Simulation summary

Calculations on the reaction Ru(PhEt)(chd)* → Ru(cyclo[C(CHCH3)CHCHCHCHCH])(chd)* + H* on Ru(0001) precovered with 7.5 NH per nm² (1.59 nm² cell, PhEt: ethylbenzene, chd: 1,3-cyclohexadiene) with harmonic transition-state theory on rev-vdW-DF2 (remark: this method missed its lab check on clean surfaces' barriers; may be too fast, as any rise to the separated fragments isn't counted) yield a base-10 logarithm of the forward reaction rate constant in s⁻¹ at 200 °C of 8.9, a base-10 logarithm of the forward reaction rate constant in s⁻¹ at 300 °C of 9.5 and a base-10 logarithm of the forward reaction rate constant in s⁻¹ at 400 °C of 10.0.
Calculations on the gas-phase dissociative ionization e⁻ + SnH(NMe2) → SnH + NMe2⁺ + 2 e⁻ with PBE0-D3(BJ)//ωB97X-D3(BJ) (remark: not checked against measurements; a ground state's spin is unsure; the ion is taken intact, though it has a lower isomer) yield a thermodynamic threshold energy at 0 K of 11.28 eV.
Calculations on a substitutional Ir impurity at the Si site in alpha-quartz SiO2 in P3_221, trigonal (net spin 2 μB at charge -1 and 1 μB at charge -2) with DD-r2SCAN + one-dimensional multiphonon theory with HSE06 coupling (remark: from an extrapolated curve; the repulsion is overstated; such values missed their lab check badly, and real capture can be far faster) yield an electron capture cross section by direct multiphonon emission at 300 K for the defect in charge state -1 of 7.5e-23 cm².
Calculations on the gas-phase reaction BiBr3 + H2O → BiBr2(OH) + HBr with PBE0-D3(BJ)//ωB97M-V (remark: not checked against measurements; the saddle lies below the separated products; the barrier from the reactants' complex may be much higher) yield a single-step enthalpy barrier at 298 K from separated reactants of 52.1 kJ/mol.
Calculations on N_O in free-standing monolayer SnO with rev-vdW-DF2 (remark: a lower bound, as the guest's own compounds aren't counted; not checked against measurements) yield a neutral-state formation energy, Sn-rich, relative to N2 gas for N of 1.54 eV and a neutral-state formation energy, O-rich, relative to N2 gas for N of 4.16 eV.
Calculations on an O atom (neighbours Ga at 1.84 Å (which has 4 O), Zn at 1.93 Å (4 O), In at 2.10 Å (3 O); 3.16 Å from the defect) at an O vacancy holding two H (charge +1; as one H on metal and a hydroxyl; the missing O was bonded to 2 In and 1 Ga; nearest metals Ga at 1.9 Å, In at 2.4 Å, In at 2.5 Å, Zn at 3.2 Å and Zn at 3.7 Å) in amorphous In-Ga-Zn oxide (In:Ga:Zn = 5:1:6) with DFT (r2SCAN) (remark: not checked against measurements; a learned potential made the glass; this form is never the stable one in HSE06) yield a ¹⁷O isotropic hfcc of -76.0 MHz, a smallest-magnitude principal component of the oxygen-17 hyperfine interaction of -67.0 MHz, a ¹⁷O HFC tensor principal value of intermediate magnitude of -67.0 MHz and a ¹⁷O hyperfine principal value (largest in magnitude) of -95.0 MHz.
Calculations on a surface Al atom (bonded to 3 O and F, and to C of the adsorbate; 1.4 Å below the adsorbate-free surface's top heavy atom) beside reacted GaMe3 (split into C2H6Ga (on F) and CH3 (on Al)) on amorphous Al2O3 with a surface fluorine density of 7.2 nm⁻² (coverage 0.90 per nm²) with r2SCAN ΔSCF on r2SCAN+rVV10 geometries (remark: its lab check passed, but had no case like this; one small patch, and a learned potential made the glass; the surface is metastable, as it has a lower form; other products may be lower) yield a ΔE_B(Al 2p3/2) relative to the substrate line of -0.18 eV, an initial-state part of BE(Al 2p3/2) − BE(substrate Al 2p3/2) of -0.20 eV and an Al 2p3/2 XPS shift due to final-state effects, measured from the substrate's own peak of 0.02 eV.
With DFT (r2SCAN), we obtain for an O atom (bonded to 2 Ga and 1 Zn; to 1 In and 2 Ga without the defect; 3.09 Å from the defect) at an O vacancy (charge +2; the missing O was bonded to 1 In, 1 Ga and 2 Zn; nearest metals Zn at 1.8 Å, In at 2.3 Å, Zn at 2.5 Å, Zn at 3.0 Å and Ga at 3.1 Å) in amorphous In-Ga-Zn oxide (In:Ga:Zn = 1:1:2) (remark: not checked against measurements; a learned potential made the glass; includes a lasting rearrangement of the glass; without the cell's charged background, about 0.2 eV higher per unit of positive charge; with the core hole its sign may differ) an initial-state O 1s core-level shift (CLS) from the mean O binding energy in the defect-free film of 0.10 eV and a ΔE_B(O 1s, initial state) with respect to the same site in the defect-free cell of -0.25 eV.
Calculations on (cyclopentadienyl)tris(dimethylamido)hafnium adsorbed on a full inhibitor layer of methanethiol (bound by MeSH + OH* → CH3S* + H2O; 3.3 per nm²), less one molecule per cell, on amorphous HfO2 with 6.7 OH per nm² (1.19 nm² cell, gas at 10 Pa) with transition-state theory on ωB97M-V//r2SCAN+rVV10 (remark: not checked against measurements; one patch of a glass that a learned potential made; with estimated vibrations) yield a base-10 logarithm of the equilibrium fractional coverage of the intact adsorbate at 250 °C, without reactions of -2.7.
Calculations on the removal of one surface atom as CH(g) on H/diamond(100), coverage 4.0 H nm⁻², adsorbed on the clean 2×1 reconstruction with symmetric dimers (1.01 nm² cell) with RPBE//r2SCAN+rVV10 (remark: not checked against measurements; an upper bound; its electronic state is in doubt; r2SCAN+rVV10's magnetism here may be an artefact) yield a minimum removal energy over the sites sampled, any ligands coming from the surface of 9.82 eV.
With ωB97M(2)//PBE0-D3(BJ), we obtain for the gas-phase reaction In(vinyl)3 → InH(vinyl)2 + C2H2 (remark: not checked against measurements) a ΔH^‡(298 K), single step of 224.2 kJ/mol.
Calculations on an extra Zn atom in amorphous SiOₓ with x = 1.75 (charge 0, mean over cells' lowest sites) with DFT (r2SCAN) (remark: this method missed its lab check; the glass is a bond-switching model) yield a separation of the zinc atom from its closest neighbor of 3.53 angstrom.
Calculations on Ti(OiPr)4 adsorbed on amorphous InGaZnO4 with 6.9 OH per nm² (coverage 0.43 per nm², intact) with r2SCAN+rVV10 (remark: partly dissociated, with a bond stretched by over 18%; one small patch, and a learned potential made the glass; the surface is metastable, as it has a lower form; a bond of the surface opens) yield an adsorbate net charge from Bader analysis of -0.06 e and an adsorption-induced change in vacuum level, ΔE_vac of -0.14 eV.
Calculations on polar orthorhombic Hf0.5Zr0.5O2 (space group 29) with a cation-site Ge fraction of 6.25% ((111) film at 0% biaxial strain, one quasi-random Hf15Zr15Ge2O64 cell) with r2SCAN+rVV10 yield a volume per cation of 33.39 Å³, a mean polar shift of the anions from ideal fluorite positions of 0.242 angstrom and a σ_∥ (mean in-plane stress, tensile positive) of -0.5 GPa.
With r2SCAN+rVV10//rev-vdW-DF2, we obtain for the reaction CHCHCHCHCHO* + O* → CHCHCHCCHO* + OH* on Cu(111) (remark: the same calculation in rev-vdW-DF2 missed its lab check) an E_a relative to separately adsorbed reactants of 1.15 eV.
Calculations on the band of the C-H stretch of CH2 bonded to C and N (the higher in wavenumber of 2 such; 2 modes per cell) at the reacting site after the step Si-H* + Hf(NEtMe)4 → Si-Hf(NEtMe)3* + HNEtMe on H–Si(100)(2×1) with one Si–H bond per dimer atom (1.2 nm² cell) with DFT (PBEsol) (remark: not checked against measurements; the product may have lower forms; rough, from few k-points) yield an I_IR per cell (in-plane, x + y) of 20 km/mol.
Calculations on a substitutional B impurity at the Al site in w-AlN (charge +1, spin 1/2, about Cs symmetry, nucleus: N with 3 Al at 1.88 to 1.90 Å, with the most spin) with PBEsol on HSE06 geometries yield a ¹⁴N isotropic hyperfine coupling constant of 15.6 MHz, an axial part b of the ¹⁴N hyperfine interaction (A∥ = a_iso + 2b) of 31.2 MHz, a ¹⁴N quadrupole coupling constant e²qQ/h of 4.97 MHz and a site spin magnetisation (Voronoi-cell integration) of 0.687 electrons.
With B3LYP-D4/C-PCM with no outer waters, we obtain for aqueous-phase [Ni(CO3)(H2O)4] (distorted octahedral, triplet, ligand bound by 2 O; ligand, in any protonation state: carbonate) a r(Ni–O_lig) of 2.058 angstrom, a shortest Ni–O_w bond distance of 2.107 angstrom and a maximum Ni–O(water) bond length of 2.120 angstrom.
Calculations on the reaction H(g) + H* → H2(g) (abstraction by a radical) at a surface C atom on H-saturated 4H-SiC(000-1) (0.98 nm² cell) with ωB97M-V//r2SCAN+rVV10 with a CCSD(T) cluster correction (remark: not checked against measurements) yield an adsorption energy before reaction, E(adsorbed) − E(separated) of 0.04 eV, a ΔE_rxn from the separated reactants to the separated products of -0.08 eV, an E_rxn with the gaseous product still adsorbed, relative to the separated reactants of -0.15 eV and a product desorption energy of 0.07 eV.
Calculations on the reaction aniline → C6H6N* + H* (by C-H scission) on bare Mo(110) (1.12 nm² cell) with r2SCAN+rVV10 (remark: this method missed its lab check on barriers) yield an E_a from the adsorbed state of 0.94 eV and an energy of the transition state with respect to the separated reactants of -2.53 eV.
Calculations on an ordered monolayer of the thiol C18H38S (R-SH → RS* + ½ H2, R = octadecyl) on clean Ir(111) (3.93 molecules per nm², 1 per cell) with optB88-vdW on rev-vdW-DF2 geometries (remark: not checked against measurements; noisy by about 0.05 eV) yield a bare-surface work function Φ_0 of 5.77 eV.
With scalar-relativistic r2SCAN, we obtain for a free pair of neutral ruthenium and rhodium atoms (lowest electronic state found, the interaction energy over the bare nuclei's repulsion) (remark: not checked against measurements) a φ(r = 1.3 Å) of 0.00177, a φ(r = 1.4 Å) of 0.00108, a φ(r = 1.5 Å) of 0.000627, a φ(r = 1.6 Å) of 0.000325, a φ(r = 1.8 Å) of -1.79e-05 and a φ(r = 2 Å) of -0.000169.
With hybrid DFT (HSE06), we obtain for W-substitutional Os in freestanding ML 2H-WSe2 (remark: such values missed their lab check) a (0/−1) defect level above the top of the valence band of 1.97 eV, a (0/−1) defect level below the bottom of the conduction band of 0.11 eV and a defect level ε(0/-1) with respect to the vacuum level of -3.50 eV.
Calculations on SiCl2F2 adsorbed on Si-terminated NbSi2(10-12) with rev-vdW-DF2 (remark: this method missed its lab check on binding energies) yield a harmonic Gibbs free energy of adsorption at 10 Pa and 200 °C of 0.88 eV, a harmonic Gibbs free energy of adsorption at 10 Pa and 300 °C of 1.11 eV and a harmonic Gibbs free energy of adsorption at 10 Pa and 400 °C of 1.35 eV.